DFT results

Calculations on Br-doped 2H-WS2 (P63/mmc) with 1.56% of S sites substituted (5.7×10²⁰ cm⁻³) (bulk layered material, ordered neutral dopants, lattice constants fixed at pristine r2SCAN+rVV10 values, SOC neglected) with r2SCAN on r2SCAN+rVV10 geometries (remark: not checked against measurements) yield a spin magnetic moment per dopant atom of 0.15 μB, a local magnetic moment of Br of 0.01 μB and a local magnetic moment on the neighbors of Br of 0.08 μB.